{"formula": "vacuum-separated HfO₂ (110) slab containing 8 cation layers and constructed from the monoclinic structure (space group P21/c)", "case": "clean surface, 1×2 supercell", "xc": "one-shot HSE06 on r2SCAN+rVV10 orbitals and geometries", "remark": "this method missed its lab check; the k-mesh can miss a band edge", "average bulk-referenced IP of the two surfaces [eV]": 6.93}
{"formula": "unsupported 6-cation-layer Hf₀.₅Zr₀.₅O₂ (100) slab cleaved from the antipolar Pbca phase", "case": "indexing cell: 10.0 × 5.2 × 5.1 Å, cation order: alternating Hf/Zr planes, H₂O coverage: 1 per 27 Å² cell on each face", "xc": "one-shot HSE06 on r2SCAN+rVV10 orbitals and geometries", "remark": "this method missed its lab check; sensitive to the arrangement of H; the k-mesh can miss a band edge", "average bulk-referenced IP of the two surfaces [eV]": 7.73}
{"formula": "a free-standing (111) film of 6 cation layers cut from polar orthorhombic (Pca21) ZrO2", "case": "polar axis c, 1×2 cell, with 2 × (OH⁻ added on the positive face and H⁺ added on the negative face) per 92 Å² cell", "xc": "r2SCAN+rVV10", "remark": "the same calculation in HSE06 missed its lab check; sensitive to the arrangement of H; the k-mesh can miss a band edge", "ionisation energy I from bulk Ev at the surface with positive bound charge [eV]": 6.71, "E_vac − E_VBM(bulk) at the negative polar surface [eV]": 6.45}